DFT results

| Compound | Space group | Method | Remark | Result |
|---|---|---|---|---|
| GaVO3 | Pnma | r2SCAN+U shifted to the HSE06 gap | - | index of refraction along a at a wavelength of 589 nm 2.47; refractive index along the b axis at 589 nm 2.10; index of refraction along c at a wavelength of 589 nm 2.33 |
| V3Ni2Ir3 | Immm | r2SCAN | - | bulk resistivity times mean free path along the axis where the product is largest 32.3 ×10⁻¹⁶ Ω m² |
| ErVO3 | Pnma | r2SCAN+U | - | average Er Bader charge 2.19 e; average V Bader charge 1.93 e; average O Bader charge -1.37 e |
| LiTl2MoF6 | Fm-3m | r2SCAN+U | - | effective density of states at the valence band edge at 300 K 1.8e+21 cm⁻³; separation of the two highest valence bands in the VBM spin channel 0.00 eV; energy separation between the spin-up and spin-down valence-band maxima 1.14 eV |
| HgGa4Sb4Te | R3m | r2SCAN+rVV10 | - | incompressibility 53 GPa |
| Ba2Ge | Pnma | r2SCAN | - | effective electron mass in the b direction 0.23 m_0; effective electron mass in the a direction 0.31 m_0; electron effective mass along c 0.75 m_0 |
| Ba4TeSeS2 | P2/m | r2SCAN+rVV10 | - | effective hole mass parallel to b 0.44 m_0; hole effective mass along a direction 3° from [101] 0.90 m_0; hole effective mass along a direction 2° from [10−1] 2.6 m_0 |
| Ti5InBi2 | I4/mcm | r2SCAN | metallic, and in good metals electrons carry most of the heat | bulk modulus divided by modulus of rigidity 1.99; speed of sound (longitudinal) 4.74 km s⁻¹; sound velocity vT (shear mode) 2.60 km s⁻¹; Debye-averaged speed of sound 2.90 km s⁻¹; TD 321 K; amorphous limit of the lattice thermal conductivity 0.76 W/m-K |
| HfZrCTe | P-3m1 | r2SCAN | - | absorptive part of the interband relative permittivity at 3 eV 9.2; absorptive part of the interband relative permittivity at 5 eV 13 |
| CrNb3Se6 | P6322 | r2SCAN | - | chromium electric field gradient (Vzz) -1.83 ×10²¹ V/m²; η of the EFG at Cr 0.00; Cr NQCC (absolute value) 6.63 MHz; highest Cr NQR frequency 3.32 MHz; selenium electric field gradient (Vzz) 7.43 ×10²¹ V/m²; η of the EFG at Se 0.26 |
| La4Ni5Cu2 | P2/m | r2SCAN | - | abs. cross section per particle volume (small sphere in water, 400–700 nm) 14 μm²/μm³; abs. cross section per particle volume (small sphere in water, 700–1350 nm) 5.3 μm²/μm³ |
| La2Pd4ZnSn3 | P-4m2 | r2SCAN | - | color coordinate L* 77; CIELAB a* -5; colour coordinate b* 17; CIELAB chroma C* 18 |
| C15H17Cl2NO2 | P-1 | r2SCAN+rVV10 shifted to the HSE06 gap | - | n(0) 1.70; optical permittivity ε_opt 2.88; RI at 589 nm 1.73; birefringence Δn at long wavelengths 0.225; Δn(589 nm) 0.250; Abbe's number 31 |
| Y2Rh2Zn3 | C2/m | r2SCAN | - | R(450 nm) 49 %; R(550 nm) 53 %; R(633 nm) 56 %; R(650 nm) 57 % |
| AuIn | Cmcm | r2SCAN | - | bulk resistivity times mean free path along the axis where the product is largest 13.4 ×10⁻¹⁶ Ω m² |
| Na2PrHoS4 | P2/m | r2SCAN | 4f levels left out | calculated minimum direct band gap 2.54 eV |